{"compound": "Sn₃GaAg₁₂", "space_group": "P4/mmm", "method": "r²SCAN", "intensity reflection coefficient at 450 nm [%]": 61, "intensity reflection coefficient at 550 nm [%]": 71, "intensity reflection coefficient at 633 nm [%]": 86, "intensity reflection coefficient at 650 nm [%]": 87}